Calculations on Pd1 Si1 Zr1 (space group P-62m, no. 189) with r²SCAN+SOC yield a calculated band gap of 0.00 eV.
With DFT-PBEsol, we obtain for Al1 In1 P1 Sb1 (space group P21/m, no. 11) a calculated band gap of 0.00 eV.
Calculations on Ba1 Bi1 Hg1 Na1 (110) (space group F-43m, no. 216) (slab thickness = 8.5 Å) with DFT-HSE06 yield a calculated band gap of 0.59 eV.
With DFT-r2SCAN, we obtain for Al1 As1 Ga1 P1 (11-20) (space group P3m1, no. 156) (slab thickness = 3.9 Å) a calculated band gap of 2.28 eV.
Calculations on Ag2 In2 Sn1 (space group P4/mbm, no. 127) with DFT-HSE06 yield a calculated band gap of 0.00 eV.
Calculations on F1 O2 Se1 Tl1 (space group P21/m, no. 11) with DFT-HSE06 yield a calculated band gap of 4.50 eV.
With DFT-HSE06, we obtain for Fe2 Pd3 Pt3 (space group Fmmm, no. 69) (remark: not the ground state) a calculated band gap of 0.00 eV.
Calculations on a (110) film of MgPd2Cu (about 11 Å thick, with Mn for the outermost Cu) with vdW-DF yield a calculated band gap of 0.00 eV.
With PBEsol+D3, we obtain for Br2 Ge1 La2 (space group C2/m, no. 12) a calculated band gap of 0.23 eV.
With DFT (LDA), we obtain for K1 Mn1 Te2 (100) (space group I-4m2, no. 119) (slab thickness = 10.7 Å) a calculated band gap of 0.00 eV.
With GFN1-xTB (tight binding), we obtain for N4 Si2 Sn1 (space group P21/m, no. 11) (remark: doubtful: it relaxed to a cell whose proportions differ from the given one's by over 8%) a calculated band gap of 1.05 eV.
Calculations on LuVO3 perovskite (100) (slab thickness = 5.5 Å) with DFT-HSE06 yield a calculated band gap of 2.38 eV.
With DFT-HSE06, we obtain for the (001) surface of PdAg2 (space group I4/mmm) (11.8 Å film) a calculated band gap of 0.00 eV.
With RS-DDH, we obtain for O6 Pb1 Sn1 Ti2 (space group I4mm, no. 107) a calculated band gap of 2.45 eV.
With DFT (LDA), we obtain for Rh3 Sn1 (space group Fmmm, no. 69) a calculated band gap of 0.00 eV.
With HISS+SOC, we obtain for a film, in (100) orientation, of In2 Pd2 Zn1 (film thickness ~10 Å, plane indexed on the ordered lattice) a calculated band gap of 0.00 eV.